RPBE//r2SCAN+rVV10 predicts that the etch step *Hf + *NH2 + HI(g) → *Hf-I + NH3(g) (HI turning NH2 into NH3) on monoclinic HfO2(001) after amination, with 3.8 bridging NH2 and 3.8 bridging OH per nm² (lateral cell area of 1.06 nm²) (remark: not checked against measurements; a better way to the gas may need less; no saddle was found; the surface is metastable, as it has a lower form) has an overall energy barrier, desorption included (largest energy rise from any state to any later state) of 0.24 eV.
r2SCAN ΔSCF predicts that S on Si's site next to Sb on Si's site in diamond cubic Si (Fd-3m) (charge +1, atom: S with 3 Si at 2.29 Å, part of the defect) (remark: such values missed their lab check, which had only other elements; one k-point can split like atoms by about 0.3 eV) has a S 2p BE shift due to initial-state effects, relative to the S-on-Si defect at q = 0 of -0.15 eV.